Calculated properties

According to PBEsol, Ti randomly substituted for Ru in Ru (P6_3/mmc) (12.0 for every 100 atomic sites of the perfect crystal) has a typical nearest-neighbour Ti–Ti separation of 2.80 Å, a typical interatomic distance from titanium to the closest ruthenium atom of 2.59 Å and a typical nearest-neighbour Ru–Ru separation of 2.61 Å.